{"formula": "Na2Mn3O4", "sg": "C2/c", "xc": "PBE+U", "largest local magnetic moment (spin contribution) [Bohr magnetons]": 4.530}
{"formula": "Mn-Fe-Pd compound MnFe4Pd11", "sg": "Cm, no. 8", "xc": "DFT-PBE", "net spin moment [μB/atom]": 1.23}
{"formula": "CsCl-type CuZr", "case": "+1% uniaxial deformation along [110]", "xc": "DFT-PBEsol", "density of states N(E) averaged over approximately E_F ± 0.2 eV [states/eV per atom]": 1.364, "mean Fermi speed [10⁵ m/s]": 2.969, "energy relative to the unstrained structure [meV/atom]": 0.333, "uniaxial stress σ (positive in tension) [GPa]": 0.634}
{"formula": "copper metastannate", "sg": "R32, no. 155", "xc": "MACE-MPA-0 (machine-learned potential)", "stiffness matrix element C11 [GPa]": 211.1, "stiffness matrix element C12 [GPa]": 157.1, "stiffness matrix element C13 [GPa]": 111.9, "stiffness matrix element C33 [GPa]": 232.9, "stiffness matrix element C44 [GPa]": 14.26}